{"formula": "RbCu2ZrCl8", "sg": "P-1", "xc": "r2SCAN+rVV10", "electron density of states mass [m_e]": 8.4, "effective density of conduction states at 300 K [per cm³]": 6.1e+20, "distance to the next conduction band of its spin [eV]": 1.78, "hole mass [m_e]": 23, "hole density of states mass [m_e]": 12, "effective density of valence states at 300 K [per cm³]": 1.1e+21}
{"formula": "Cl9 Cs3 Ge2 Sr1", "sg": "P-3m1", "xc": "r2SCAN+rVV10", "electron density of states mass [m_e]": 0.63, "effective density of conduction states at 300 K [per cm³]": 1.3e+19, "distance to the next conduction band [eV]": 0.08, "hole mass [m_e]": 0.53, "hole density of states mass [m_e]": 0.49, "effective density of valence states at 300 K [per cm³]": 8.7e+18}
{"formula": "Ca2TiVO6", "sg": "P21/c", "xc": "r2SCAN+U", "electron density of states mass [m_e]": 1.2, "effective density of conduction states at 300 K [per cm³]": 3.2e+19, "distance to the next conduction band of its spin [eV]": 0.00, "distance to the conduction bottom of the other spin [eV]": 0.57, "hole mass [m_e]": 5.0, "hole density of states mass [m_e]": 6.2}
{"formula": "Ac1 Br6 Cs1 Tl2", "sg": "R3", "xc": "r2SCAN+rVV10", "electron density of states mass [m_e]": 4.0, "effective density of conduction states at 300 K [per cm³]": 2e+20, "distance to the next conduction band [eV]": 0.16, "hole mass [m_e]": 1.5, "hole density of states mass [m_e]": 1.4, "effective density of valence states at 300 K [per cm³]": 3.9e+19}
{"formula": "cesium nonachlorodithallate(III)", "sg": "R-3c", "xc": "r2SCAN+rVV10", "electron density of states mass [m_e]": 0.67, "effective density of conduction states at 300 K [per cm³]": 1.4e+19, "distance to the next conduction band [eV]": 0.24, "hole mass [m_e]": 2.2, "hole density of states mass [m_e]": 7.1, "effective density of valence states at 300 K [per cm³]": 4.8e+20}
{"formula": "Cl6 Er1 In1 Pb1", "sg": "P-31c", "xc": "r2SCAN+rVV10", "electron density of states mass [m_e]": 1.3, "effective density of conduction states at 300 K [per cm³]": 3.9e+19, "distance to the next conduction band [eV]": 0.03, "hole mass [m_e]": 2.4, "hole density of states mass [m_e]": 3.1, "effective density of valence states at 300 K [per cm³]": 1.3e+20}
{"formula": "epsilon-ferric oxide", "xc": "r2SCAN+U", "electron density of states mass [m_e]": 7.4, "effective density of conduction states at 300 K [per cm³]": 5e+20, "distance to the next conduction band of its spin [eV]": 0.00, "distance to the conduction bottom of the other spin [eV]": 0.12, "hole mass [m_e]": 4.2, "hole density of states mass [m_e]": 3.9}
{"formula": "Mn1 Np1 Se3 Tl1", "sg": "P21/m", "xc": "r2SCAN+rVV10", "electron density of states mass [m_e]": 4.5, "effective density of conduction states at 300 K [per cm³]": 2.4e+20, "distance to the next conduction band of its spin [eV]": 0.00, "hole mass [m_e]": 2.6, "hole density of states mass [m_e]": 2.9, "effective density of valence states at 300 K [per cm³]": 1.2e+20}
{"formula": "Ba2 Mg1 N6 Re2", "sg": "R-3m", "xc": "r2SCAN", "electron density of states mass [m_e]": 2.1, "effective density of conduction states at 300 K [per cm³]": 7.4e+19, "distance to the next conduction band [eV]": 0.81, "hole mass [m_e]": 1.4, "hole density of states mass [m_e]": 1.7, "effective density of valence states at 300 K [per cm³]": 5.5e+19}
{"formula": "Mg2IrH5", "sg": "I4mm", "xc": "r2SCAN", "electron density of states mass [m_e]": 0.95, "effective density of conduction states at 300 K [per cm³]": 2.3e+19, "distance to the next conduction band [eV]": 2.46, "hole mass [m_e]": 0.56, "hole density of states mass [m_e]": 0.57, "effective density of valence states at 300 K [per cm³]": 1.1e+19}
{"formula": "Ag4 F7 Li1", "sg": "P1", "xc": "r2SCAN", "electron density of states mass [m_e]": 13, "effective density of conduction states at 300 K [per cm³]": 1.2e+21, "distance to the next conduction band of its spin [eV]": 0.08, "hole mass [m_e]": 22, "hole density of states mass [m_e]": 16, "effective density of valence states at 300 K [per cm³]": 1.7e+21}
{"formula": "RaGa2Br6", "sg": "R3", "xc": "r2SCAN+rVV10", "electron density of states mass [m_e]": 1.5, "effective density of conduction states at 300 K [per cm³]": 4.5e+19, "distance to the next conduction band [eV]": 0.81, "hole mass [m_e]": 2.6, "hole density of states mass [m_e]": 8.1, "effective density of valence states at 300 K [per cm³]": 5.8e+20}
{"formula": "chalcopyrite NaPN2", "sg": "I-42d", "xc": "r2SCAN", "electron density of states mass [m_e]": 0.93, "effective density of conduction states at 300 K [per cm³]": 2.2e+19, "distance to the next conduction band [eV]": 0.55, "hole mass [m_e]": 2.1, "hole density of states mass [m_e]": 6.8, "effective density of valence states at 300 K [per cm³]": 4.5e+20}
{"formula": "K2PuCl5", "sg": "Pnma", "xc": "r2SCAN+rVV10", "electron density of states mass [m_e]": 8.8, "effective density of conduction states at 300 K [per cm³]": 6.6e+20, "distance to the next conduction band of its spin [eV]": 0.00, "distance to the conduction bottom of the other spin [eV]": 1.61, "hole density of states mass [m_e]": 23, "effective density of valence states at 300 K [per cm³]": 2.8e+21}
{"formula": "Br6 Hg1 Ti2", "sg": "C2/m", "xc": "r2SCAN+U+rVV10", "electron density of states mass [m_e]": 4.6, "effective density of conduction states at 300 K [per cm³]": 2.5e+20, "distance to the next conduction band of its spin [eV]": 0.04, "distance to the conduction bottom of the other spin [eV]": 0.59, "hole mass [m_e]": 1.3, "hole density of states mass [m_e]": 1.0}
{"formula": "F6 Rh1 Sr1", "sg": "Fm-3m", "xc": "r2SCAN", "electron density of states mass [m_e]": 31, "effective density of conduction states at 300 K [per cm³]": 4.3e+21, "distance to the next conduction band of its spin [eV]": 2.15, "hole mass [m_e]": 11, "hole density of states mass [m_e]": 10, "effective density of valence states at 300 K [per cm³]": 8.3e+20}
{"formula": "Cl6 Co1 Rb1 Rh1", "sg": "C2", "xc": "r2SCAN+U+rVV10", "electron density of states mass [m_e]": 14, "effective density of conduction states at 300 K [per cm³]": 1.3e+21, "distance to the next conduction band of its spin [eV]": 0.01, "distance to the conduction bottom of the other spin [eV]": 0.00, "hole mass [m_e]": 6.5, "hole density of states mass [m_e]": 4.6}
{"formula": "B1 K1 N2 Na2", "sg": "I4/mmm", "xc": "r2SCAN", "electron density of states mass [m_e]": 0.45, "effective density of conduction states at 300 K [per cm³]": 7.5e+18, "distance to the next conduction band [eV]": 2.30, "hole mass [m_e]": 2.7, "hole density of states mass [m_e]": 9.0, "effective density of valence states at 300 K [per cm³]": 6.7e+20}
{"formula": "As1 Ca1 O2 Pa1", "sg": "I4mm", "xc": "r2SCAN", "electron density of states mass [m_e]": 0.81, "effective density of conduction states at 300 K [per cm³]": 1.8e+19, "distance to the next conduction band [eV]": 0.42, "hole mass [m_e]": 0.47, "hole density of states mass [m_e]": 1.7, "effective density of valence states at 300 K [per cm³]": 5.7e+19}
{"formula": "Zn3BeO4", "sg": "I-42m", "xc": "r2SCAN", "electron density of states mass [m_e]": 0.29, "effective density of conduction states at 300 K [per cm³]": 3.9e+18, "distance to the next conduction band [eV]": 3.90, "hole mass [m_e]": 1.7, "hole density of states mass [m_e]": 3.1, "effective density of valence states at 300 K [per cm³]": 1.4e+20}
{"formula": "Ba2HoNbO6", "sg": "Fm-3m", "xc": "r2SCAN", "electron density of states mass [m_e]": 5.0, "effective density of conduction states at 300 K [per cm³]": 2.8e+20, "distance to the next conduction band [eV]": 0.00, "hole mass [m_e]": 2.2, "hole density of states mass [m_e]": 7.2, "effective density of valence states at 300 K [per cm³]": 4.9e+20}
{"formula": "C8H2O4Cl4", "sg": "P21/c", "xc": "r2SCAN+rVV10", "electron density of states mass [m_e]": 11, "effective density of conduction states at 300 K [per cm³]": 9.7e+20, "distance to the next conduction band [eV]": 0.00, "hole mass [m_e]": 5.3, "hole density of states mass [m_e]": 11, "effective density of valence states at 300 K [per cm³]": 9.5e+20}
{"formula": "Co1 O24 P6 W3", "sg": "R3", "xc": "r2SCAN+U", "electron density of states mass [m_e]": 4.9, "effective density of conduction states at 300 K [per cm³]": 2.7e+20, "distance to the next conduction band of its spin [eV]": 0.00, "distance to the conduction bottom of the other spin [eV]": 0.19, "hole mass [m_e]": 13, "hole density of states mass [m_e]": 4.5}
{"formula": "C24H30Cl4N4O2", "sg": "P-1", "xc": "r2SCAN+rVV10", "electron density of states mass [m_e]": 16, "effective density of conduction states at 300 K [per cm³]": 1.6e+21, "distance to the next conduction band [eV]": 0.00, "hole mass [m_e]": 4.1, "hole density of states mass [m_e]": 6.0, "effective density of valence states at 300 K [per cm³]": 3.7e+20}